Calculated properties

r2SCAN predicts that Tl₂Cr₂O₇ in P-1, #2 has an electrons per atom (filled shells, Tl 6s) of 1.9, a band centre from the valence band top (filled shells, Tl 6s) of -2.07 eV, an electrons per atom (filled shells, Tl 6p) of 0.4, a band centre from the valence band top (filled shells, Tl 6p) of -3.27 eV, an electrons per atom (filled shells, Cr 3d) of 3.9 and a band centre from the valence band top (filled shells, Cr 3d) of -4.02 eV.
r2SCAN gives Y₂MgAg₃ in P-3m1, #164 an electrons per atom (filled shells, Y 4d) of 2.3, a band centre from the Fermi level (filled shells, Y 4d) of -1.94 eV, an electrons per atom (filled shells, Ag 4d) of 9.8 and a band centre from the Fermi level (filled shells, Ag 4d) of -5.22 eV.
r2SCAN predicts that Li3AuS2 in Ibam has a distance to the next valence band of 0.32 eV.
r2SCAN+rVV10 predicts that CsLuHgTe3 in Cmcm has a field gradient Vzz (Cs) of 4.19 ×10²¹ V/m², a field gradient's asymmetry (Cs) of 0.05, a quadrupole coupling size (Cs) of 0.348 MHz, a highest NQR line (Cs) of 0.074 MHz, a field gradient Vzz (Lu) of 10.4 ×10²¹ V/m² and a field gradient's asymmetry (Lu) of 0.24.
r2SCAN gives Pt₉Zn₂Ga in P4/mmm, #123 a quadrupole coupling size (Ga) of 0.767 MHz and a highest NQR line (Ga) of 0.384 MHz.
r2SCAN+U+rVV10 gives Ga₂TiI₈ in C2/m, #12 a mean field temperature of 27 K and a Curie Weiss temperature of -27 K.
r2SCAN predicts that TlZrS₂F in P2₁/m, #11 has an electrons per atom (filled shells, S 3p) of 4.7, a band centre from the valence band top (filled shells, S 3p) of -2.16 eV, an electrons per atom (filled shells, F 2p) of 5.5 and a band centre from the valence band top (filled shells, F 2p) of -5.04 eV.
r2SCAN gives Nd₂Fe₂Si₂C in C2/m, #12 a resistivity times mean free path along worst axis of 90.5 ×10⁻¹⁶ Ω m².